Simulation summary

Q: What does PBEsol give for WP (P63/mmc, No. 194) (NiAs-type input structure)?
A: The ρ0λ within the basal plane is 13.07 10⁻¹⁶ Ω m², the c-axis resistivity–mean free path product is 7.031 10⁻¹⁶ Ω m² and the energy relative to the Pnma phase is 41.12 meV/atom.

Q: What does r2SCAN give for SrPt3P (P4mm, No. 99)?
A: The density of states within about 0.2 eV of the Fermi energy is 0.564 states/eV per atom, the direction-averaged Drude plasma frequency is 4.753 eV, the free-carrier plasma energy in the ab plane is 4.253 eV, the ħω_p,c is 5.622 eV, the direction-averaged ρλ is 12.51 10⁻¹⁶ Ω m² and the ρ0λ within the basal plane is 14.01 10⁻¹⁶ Ω m².

Task: estimate the HSE06 result for CsKSe (P42/mmc, No. 131) (fixed CsRbSe cell).
Answer: softest optical mode frequency at q = 0 (negative if unstable) 34.10 cm⁻¹

Q: What does HSE06 give for ReCoB2 (Amm2, No. 38)?
A: The formation energy is -0.15 eV per atom.

Task: estimate the HISS result for LiFe2Si (Fm-3m, No. 225) (remark: doubtful).
Answer: V/N 12.6 Å^3/atom

Q: What does r2SCAN give for BaSr3Br4I4 (I4mm, No. 107)?
A: The formation energy is -2.34 eV per atom.

Q: What does r2SCAN+D3(BJ) give for V2SnWS8 (Pmm2, No. 25)?
A: The density of states within about 0.4 eV of the Fermi energy is 0.361 states/eV per atom, the spin polarisation of the electronic states near the Fermi level is 12.56 % and the maximum spin magnetic moment on a single atom is 1.207 μB.

Task: estimate the PET-OMAD-S (machine-learned potential) result for Mg2Hg3S4Se (R3m, No. 160).
Answer: shear modulus (VRH average) 14.77 GPa, VRH-averaged elastic modulus E 40.68 GPa, C11 81.51 GPa, C12 46.84 GPa, C13 39.51 GPa and C33 82.76 GPa